Simulation summary

We ran DFT-PBE on Be3ZnO4 [I-42m] (+1.5% biaxial strain in the (001) plane) and found that its V/N is 8.3 Å³ per atom.